crystal; symmetry; system; experiment; functional; remark; result
ordered Ga0.5Al0.5Sb0.25As0.75; Amm2; -; -; PBEsol; without LO-TO splitting; highest Γ-point phonon frequency 362 1/cm
Sn2Si7C; P1; +2.4% biaxial strain in the (001) plane, other dimensions held; -; SevenNet-l3i5 (machine-learned potential); doubtful: it relaxed to a cell whose proportions differ from the given one's by over 8%; "E(ε) − E(0) 10.63 meV per atom; avg. in-plane stress (+ = tension) 3.318 GPa"
ε-ZrH2; I4/mmm; -; formation enthalpy -169 kJ/mol (single crystal, 298 K); r2SCAN; -; E_form -0.64 eV per atom
Mg2SnPBr3; P4/mmm; -; -; PBEsol; -; density of states N(E) averaged over approximately EF ± 0.2 eV 0.144 states/eV per atom